r2SCAN meta-GGA gives Be2CuBS4 in Pmn2_1, orthorhombic a magnetic moment of 0.00 μB per atom.
r2SCAN meta-GGA predicts that Bi2Ge2O7 in C2/m, monoclinic has a magnetic moment of 0.00 μB per atom.
DFT (PBEsol) gives Ta6Nb3Tl3N4 in P63/mcm a magnetic moment of 0.00 μB per atom.
r2SCAN meta-GGA gives Y2Zn3N4 in P21/m a magnetic moment of 0.00 μB per atom.
revTPSS gives Ru7Zr4As6 in Im-3m, cubic a magnetic moment of 0.00 μB per atom.
r²SCAN+rVV10 predicts that Tl2Si2O7 in C2/m, monoclinic has a magnetic moment of 0.00 μB per atom.
r²SCAN+rVV10 gives In2Sr3BaO6Cl2 in Cmm2, orthorhombic a magnetic moment of 0.00 μB per atom.
r2SCAN meta-GGA gives W3VLiS8 in P6_3/mmc, hexagonal a magnetic moment of 0.00 μB per atom.
r2SCAN meta-GGA gives PdMo2 in P-1, triclinic a magnetic moment of 0.00 μB per atom.
r²SCANh gives Ca2MgMn2C5N10 in C2/m, monoclinic a magnetic moment of 0.00 μB per atom.
r2SCAN meta-GGA predicts that TaAl3N4 in P6_3/mmc, hexagonal has a magnetic moment of 0.00 μB per atom.
HSE06+D3 predicts that WSiS4 in Pca2_1, orthorhombic has a magnetic moment of 0.00 μB per atom.
r2SCAN meta-GGA predicts that V2Cu5CaO12 in P2_1/m, monoclinic (remark: the magnetic order is undecided) has a magnetic moment of 0.00 μB per atom.
r2SCAN meta-GGA predicts that CeRb2O3 in C2/m, monoclinic has a magnetic moment of 0.00 μB per atom.
HSE06 hybrid DFT predicts that Zr2Ac2O7 in Imma, orthorhombic has a magnetic moment of 0.00 μB per atom.
r2SCAN meta-GGA gives Ga9Ta6Ti24CsC18O6 in P-62m, hexagonal (remark: the magnetic order is undecided) a magnetic moment of 0.02 μB per atom.